ε-Cu3Sn (Pmmn), +4.5% shear strain between [010] and [100] | MACE-MPA-0 (machine-learned potential) | wavenumber of the lowest-lying optical phonon at the Brillouin zone centre (negative if imaginary): 81.03 cm^-1
Cu3 Te2 (#164) | PET-OMAD-S (machine-learned potential) | wavenumber of the lowest-lying optical phonon at the Brillouin zone centre (negative if imaginary): 73.43 cm^-1